First-principles data

MACE-MPA-0 (machine-learned potential) run on monoclinic Ge1 Hf1 O8 Ti1 Zr1 (Pm) finished: ΔEf = -2.97 eV/atom
PBE run on tetragonal Al2 Co1(001) slab (I4/mmm), 12.4 Å thick film finished: surface energy = 1.66 J m⁻²